Simulation summary

amorphous HfO2 with a surface OH density of 6.7 nm⁻², surface Hf atom (bonded to 6 O, and to Cl of the adsorbate; 3.2 Å below the adsorbate-free surface's top heavy atom) beside intact adsorbed TiCl4, coverage 0.84 × 10¹⁴ cm⁻²
functional: r²SCAN ΔSCF on r²SCAN+rVV10 geometries
remark: its lab check passed, but had no case like this; one small patch, and a learned potential made the glass; its calibration, in a metal, may not carry over; a bond of the surface opens; less sure for a transition metal in a compound
Hf 4f7/2 core ionization energy (relative to the vacuum level of the surface with no adsorbate, calibrated using one experimental peak): 21.28 eV

α-cristobalite SiO2 (101) with silanol number αOH = 4.9 nm⁻² (single silanols), Hf atom (in C6H17HfN2O2; bonded to 2 N and 2 O, and to 2 O of the surface) of the adsorbed product of the step O-Hf(NEtMe)3* + H2O2 → O-Hf(NEtMe)2(OOH)* + HNEtMe (earlier: Hf(NEtMe)4 binds at O-H and loses NEtMe as HNEtMe), coverage 0.61 × 10¹⁴ cm⁻²
functional: HSE06 ΔSCF on r²SCAN+rVV10 geometries
remark: its lab check passed, but had no case like this; its calibration, in a metal, may not carry over; the product may have lower forms; less sure for a transition metal in a compound
Hf 4f7/2 core ionization energy (relative to the vacuum level of the surface with no adsorbate, calibrated using one experimental peak): 21.25 eV